Calculated properties

La<sub>2</sub>Zn<sub>2</sub>O<sub>5</sub> (#62)
functional: TASK
calculated E<sub>g</sub>: 3.20 eV

HfCl<sub>2</sub> (hafnium dichloride) (#194)
functional: HSE06
calculated E<sub>g</sub>: 1.38 eV

CaY6ThC10 (Pm)
functional: r2SCAN
formation energy from the elements: -0.40 eV/atom

Lu2TiO5 (Cmcm)
functional: HSE06
calculated E<sub>g</sub>^dir: 4.95 eV
volumetric mass density: 7.14 g/cm3
ΔE vs. competing phases: 61 meV atom⁻¹

Ti<sub>5</sub>BSb<sub>3</sub> (#193)
functional: PBEsol
magnetic moment per atom: 0.00 μ_B/atom

Cd<sub>3</sub>Zn<sub>7</sub>Al<sub>4</sub>Se<sub>15</sub> (#1)
functional: r2SCAN
volume: 24.7 A^3/atom

LuBi(BO3)2 (R-3)
functional: r2SCAN
formation energy from the elements: -2.64 eV/atom

Rb<sub>3</sub>Sc<sub>8</sub>S<sub>12</sub> (#164)
functional: r2SCAN+rVV10
magnetic moment per atom: 0.00 μ_B/atom